| compound | symmetry | case | functional | remark | result |
|---|---|---|---|---|---|
| Ge4S3Se | I4/mmm, No. 139 | - | r²SCAN | - | enthalpy of formation -0.1 eV per atom |
| Y3In3ZrTe8 | R-3m, No. 166 | - | GGA-PBEsol | - | minimum optical phonon frequency ω_min at the Γ point (imaginary modes negative) 35.63 cm-1 |
| LiAu2ZnAl | P3m1 | on the lattice of MgAu2ZnAl | GGA-PBEsol | - | phonon resistivity ρ_ph perpendicular to c at T = 300 K 14.87 μΩ·cm; e-ph resistivity at 300 K (I ∥ c) 9.680 μΩ·cm; electron-phonon coupling strength λ 0.563; electron mean free path λ (300 K) 8.686 nm |
| SrBiBS4 | C2/m, No. 12 | -1.2% equibiaxial strain in (100) | r²SCAN | - | longest B–X distance (X = first-shell neighbor) 1.796 angstrom; strain perpendicular to the (100) plane 0.937 % |
| BeZnSn2As4 | I-4, No. 82 | - | LDA | doubtful: it includes the strain energy of another functional's geometry | enthalpy of formation -0.1 eV per atom |
| KAgPtF6 | P312, No. 149 | - | PET-MAD-S 1.6+D3(BJ) (machine-learned potential) | - | enthalpy of formation -1.9 eV per atom |
| Ga2AlBP4 | P3m1, No. 156 | -1.5% equibiaxial strain in (10-10) | PET-MAD-S 1.6 (machine-learned potential) | without LO-TO splitting | highest-frequency Γ mode without LO–TO splitting 715 cm-1 |
| Sn4Se7S | R3m, No. 160 | - | GGA-PBEsol | - | bulk modulus B 35 GPa |